Computed values

At the GW (G0W0 from PBE) level, ZnO shows a theoretical smallest direct gap of 2.019 eV. Experiment gives it a band gap of 3.37 eV (wurtzite).

According to PBE, InGa2Al3N6 [No. 8] has a theoretical smallest direct gap of 1.993 eV.